First-principles data

We ran DD-r2SCANH on LiCd2GaTe4 (I-42m, No. 121) (fixed LiCd2InTe4 cell) and found that its calculated band gap is 2.17 eV.
When CoZn6Pd (P4/mmm, No. 123) (at a pressure of 20 GPa) is calculated with PBEsol+DMFT, the calculated band gap is 0.00 eV.
We ran r2SCAN on Sn2Si5C (I-4, No. 82) and found that its calculated band gap is 0.52 eV.
We ran OFR2 on Hf6CoTe2 (P-62m, No. 189) (fixed Hf6CoSe2 cell) and found that its calculated band gap is 0.00 eV.
When SrZrSb2 (R-3m) is calculated with HSE06, the calculated band gap is 0.00 eV.
When C8H7ClO2Ru (P-1, No. 2) (+2% equibiaxial strain in (001)) is calculated with B1WC, the calculated band gap is 3.96 eV.
When CN2OSe2 (P212121, No. 19) (at a pressure of 2 GPa) is calculated with rev-vdW-DF2, the calculated band gap is 0.65 eV.
When VRu3 (P63/mmc, No. 194) (+3.6% [0001]/[11-20] shear strain) is calculated with r2SCAN, the calculated band gap is 0.00 eV.
When Mg2Ge2P3As (C2) (P1 order with 67% unlike pairs) is calculated with HSE06, the calculated band gap is 2.05 eV.
When Fe3Ni (P2/m, No. 10) is calculated with HSE06, the calculated band gap is 0.00 eV.
When Ir4PtNi (Pm, No. 6) is calculated with PBEsol, the calculated band gap is 0.00 eV.
When Sc2GeS4 (Fd-3m) (on the lattice of Sc2GeSe4) is calculated with PBE0, the calculated band gap is 2.74 eV.
When Ga4Se3S (P63mc) (at 1.5 GPa) is calculated with HSE06+D3, the calculated band gap is 1.84 eV.
When In2Al2Ga2Te5Se (Cm, No. 8) (under uniaxial strain of +4.5% in the [010] direction, other dimensions fixed) is calculated with HSE06+D3, the calculated band gap is 1.41 eV.
When t-elemental selenium is calculated with rev-vdW-DF2 (remark: doubtful: it relaxed to a cell whose proportions differ from the given one's by over 8%), the calculated band gap is 0.45 eV. Measurements on it find a band gap of 1.8 eV (0 K).
When Co3Ni (I4/mmm, No. 139) is calculated with PBEsol, the calculated band gap is 0.00 eV.
When PdAu4Ag (F-43m, No. 216) is calculated with TPSS, the calculated band gap is 0.00 eV.
When CsYHgSe3 (Cmcm, No. 63) is calculated with HSE06, the calculated band gap is 2.37 eV. In the lab, it shows a band gap of 2.54 eV (orthorhombic, single crystal, (001) face, measured on (001) crystal face).
When CaIrPb2 (Cmcm, No. 63) (+2% equibiaxial strain in (001)) is calculated with HSE06, the calculated band gap is 0.00 eV.
When RhRu4Ni3 (P2/m) is calculated with r2SCAN+rVV10, the calculated band gap is 0.00 eV.
When La2FeRhO6 (R-3, No. 148) is calculated with SOGGA, the calculated band gap is 0.37 eV.
When Sr9Te2SeC9 (P-62m, No. 189) is calculated with rSCAN, the calculated band gap is 1.35 eV.
When Pb2Sn3HgTe6 (C2/m, No. 12) is calculated with PBEsol, the calculated band gap is 0.00 eV.
When LiP3O8 (C2/m, No. 12) is calculated with SCAN, the calculated band gap is 5.39 eV.